DFT results

orthorhombic SrNi2Al5 (space group No. 71) was studied in DFT-r2SCAN, where its ε2^inter(0.5 eV) equals 46, its ε2^inter(0.75 eV) equals 44, its ε2^inter(1 eV) equals 33, its ε2^inter(1.25 eV) equals 25, its ε2^inter(1.5 eV) equals 18 and its ε2^inter(2 eV) equals 16.
Within DFT-r2SCAN, orthorhombic Y3Ni2Sn7 (space group No. 65) is found to have an ε2^inter(0.5 eV) of 75, an ε2^inter(0.75 eV) of 53, an ε2^inter(1 eV) of 49, an ε2^inter(1.25 eV) of 40, an ε2^inter(1.5 eV) of 32 and an ε2^inter(2 eV) of 20.